{"compound": "Ba3La4O9", "space_group": "R3", "method": "r²SCAN", "second-order elastic constant C15 [GPa]": 1.3}
{"compound": "Al5Sb3Te3", "space_group": "#25", "method": "r²SCAN+rVV10 and r²SCAN", "second-order elastic constant C11 [GPa]": 87.3, "second-order elastic constant C12 [GPa]": 13.2, "second-order elastic constant C13 [GPa]": 28.0, "second-order elastic constant C22 [GPa]": 86.1, "second-order elastic constant C23 [GPa]": 28.6, "second-order elastic constant C33 [GPa]": 60.7}